{"compound": "LiCoF4", "space_group": "P21/c", "system": "(010) surface, 9.6 Å film", "method": "PBE+U", "remark": "not the ground state; doubtful: it includes the strain energy of another functional's geometry", "surface energy [J/m²]": 0.5}
{"compound": "Ca₂HfSnO₆", "space_group": "P2₁/c", "method": "DFT (LDA)", "volume [Å³ per atom]": 12}
{"compound": "Co₃Pd", "space_group": "Imm2", "system": "(100) surface plane, film thickness 6.4 Å", "method": "DFT (LDA)", "net moment [μB per atom]": 1.4}
{"compound": "GaAlNP", "space_group": "P3m1", "system": "with -1% equibiaxial strain parallel to (0001) in the ordered crystal's frame", "method": "DFT (LDA)", "calculated gap between filled and empty levels [eV]": 0.000}